Computed values

Q: What does LDA give for the (11-20) surface of ordered Hf0.5Zr0.5 (P-6m2) (9.7 Å film)?
A: The theoretical band gap is 0.0 eV.

Task: estimate the HSE06@PBE result for the (010) surface of monoclinic Ga2S3 (Cc) (9.8 Å film).
Answer: theoretical band gap 2.8 eV
When bulk Ga2S3 (Cc) is measured, the band gap is 2.8 eV.

Task: estimate the HSE06@PBE result for ordered Sb2S1.5TeSe0.5 (Pm).
Answer: theoretical band gap 0.8 eV

Task: estimate the HSE06@PBE result for the (100) surface of HfZrO4 (I-4m2) (6.0 Å film).
Answer: theoretical band gap 5.6 eV